## Ge7SbSi16 [P-3m1], far pair
GFN1-xTB (tight binding) results
interaction energy of the pair (negative for attraction): 0.099 eV

## InHf₄N₃ [P6₃/mmc], neutral H interstitial defect, 48 atoms per supercell
DFT (PBEsol) results
remark: doubtful
density of states within about 0.4 eV of the Fermi level: 0.254 states/eV per atom

## SrGeSe₃ [C2/m], neutral Ge on the Sr site, 30 atoms per supercell
r2SCAN meta-GGA results
mean outward shift of the defect site's first shell of neighbours: 0.009 Å
largest shift of a host atom: 0.234 Å

## AgW₆ [R3̄], (101̄0) facet, film thickness 6.9 Å
r2SCAN meta-GGA results
surface energy: 2.75 J/m2

## Zn₂AuCaGe [I4mm], neutral Ge on the Au site, supercell size: 25 atoms, reference: pure elements
rev-vdW-DF2 results
remark: doubtful: it includes the strain energy of another functional's geometry
formation energy: 0.50 eV

## CoNi2, (0001) film, about 12 Å thick ({111} on the underlying cubic axes), with Pt for the outermost Ni
r2SCAN meta-GGA results
net magnetic moment: 0.94 μB/atom

## ordered Sn₀.₅Ge₂.₅N₄ [I4̄]
HSE06 hybrid DFT results
calculated widest gap near the Fermi level: 2.836 eV
calculated gap between filled and empty levels: 2.836 eV

## InAgAuCa [F4̄3m]
DFT (PBEsol) results
calculated band gap: 0.00 eV